Computed values

indium(III) phosphide, O_{i}, charge state 0, C1 symmetry, close to Cs
functional: RPBE at r²SCAN's lattice
remark: the defect has a further local mode, which wasn't calculated
bond length r(O–P) at the defect centre (64-site cell, one-point Brillouin-zone sampling): 1.603 angstrom